First-principles data

tetragonal silicon carbide [#119], In-for-Si substitution (InSi), -1.2% biaxial strain in the (001) plane, 1/16 doping / SevenNet-0+D3(BJ) (machine-learned potential) / substitution energy: 3.76 eV